Computed values

[r2SCAN+rVV10] wurtzite Al0.75Sc0.25N carrying Be on the cation sublattice at 2.08% site occupancy and O on the anion sublattice at 2.08% site occupancy, stress-free, single Al35Sc12BeN47O special quasirandom structure, collective polarization reversal through the hexagonal-BN-like intermediate (remark: not checked against measurements): polarisation switching barrier = 120.1 meV per formula unit, energy of the switched state relative to the initial state, with the dopant sites unchanged = 5.1 meV per formula unit, spontaneous polarization P_s (half the switched charge along c) = 115.8 μC/cm²
[r2SCAN+rVV10] polar o-HfO2 with 6.25% of the cations replaced by Y and 1.56% of the O sites left vacant as compensation, uniform switching through the tetragonal structure, (001) film, ε_biax = +2%, one quasirandom Hf30Y2O63 cell (remark: not checked against measurements; the tetragonal structure is no minimum here, so the path may pass by others): polarisation switching barrier = 58.3 meV per formula unit, energy of the switched state relative to the initial state, with the dopant sites unchanged = 16.0 meV per formula unit, spontaneous polarization P_s (half the switched charge along c) = 42.2 μC/cm²
[DFT-PBEsol] Ge- and Sn-codoped o-ZrO2 (Pca2₁), Ge at 6.25% and Sn at 6.25% of the cation sublattice, stress-free, single Zr28Ge2Sn2O64 special quasirandom structure, collective polarization reversal through the nonpolar tetragonal intermediate (remark: not checked against measurements): polarisation switching barrier = 18.2 meV per formula unit, energy of the switched state relative to the initial state, with the dopant sites unchanged = 6.5 meV per formula unit, spontaneous polarization P_s (half the switched charge along c) = 41.5 μC/cm²
[DFT-r2SCAN] Zn/Zr co-substituted wurtzite GaN with cation-site fractions of 16.7% Zn and 16.7% Zr, (0001) film, ε_xx = ε_yy = 0%, single SQS cell (Ga32Zn8Zr8N48), lowest unconstrained switching pathway found, 48 f.u. switched (remark: not checked against measurements): polarisation switching barrier = 83.9 meV per formula unit
[DFT (LDA)] Zn/Zr co-substituted wurtzite AlN with cation-site fractions of 16.7% Zn and 16.7% Zr, Al32Zn8Zr8N48 SQS (one configuration), (0001) film strained biaxially by -1%, homogeneous +P to -P or reverse switching through the layered hexagonal structure (remark: not checked against measurements): polarisation switching barrier = 349.4 meV per formula unit, energy of the switched state relative to the initial state, with the dopant sites unchanged = -8.4 meV per formula unit, spontaneous polarization P_s (half the switched charge along c) = 125.4 μC/cm²
[DFT (LDA)] La,Gd-codoped polar orthorhombic (Pca2_1) Hf0.5Zr0.5O2 with La on 6.25% and Gd on 6.25% of the cation sites and compensating vacancies on 3.12% of the O sites, stress-free, single Hf14Zr14La2Gd2O62 special quasirandom structure, lowest-barrier path found without constraints for polarization reversal in 32 formula units (remark: not checked against measurements): polarisation switching barrier = 76.8 meV per formula unit